{"formula": "BiSbNb2O8", "sg": "Cm", "case": "1 + 1 superlattice", "xc": "DFT-HSE06", "energy of formation [eV/atom]": -2.16}
{"formula": "ZnGa2Se2S2", "sg": "P-42m", "case": "2 + 2 superlattice", "xc": "DFT-HSE06", "energy of formation [eV/atom]": -0.79}
{"formula": "cubic Lu3AlO", "sg": "Pm-3m", "xc": "MS2", "remark": "doubtful: it includes the strain energy of another functional's geometry", "energy of formation [eV/atom]": -1.35}
{"formula": "Heusler NbCo2Al", "xc": "SCAN", "energy of formation [eV/atom]": -0.56}
{"formula": "MnIrPt2", "sg": "P4/mmm", "xc": "PET-OMat-S (machine-learned potential)", "remark": "not the ground state", "energy of formation [eV/atom]": -0.24}
{"formula": "tetragonal HfZrNi2Au2Si4", "sg": "P-4m2", "case": "periodic 1/1 multilayer", "xc": "DFT-PBEsol", "energy of formation [eV/atom]": -0.56}
{"formula": "tetragonal La2Y2Mg2AlGa", "sg": "P4mm", "case": "periodic 1/1 multilayer", "xc": "revTPSS", "remark": "doubtful: it includes the strain energy of another functional's geometry", "energy of formation [eV/atom]": -0.31}
{"formula": "orthorhombic Pt5Pb", "sg": "Cmmm", "xc": "DFT-HSE06", "remark": "doubtful: it includes the strain energy of another functional's geometry", "energy of formation [eV/atom]": -0.12}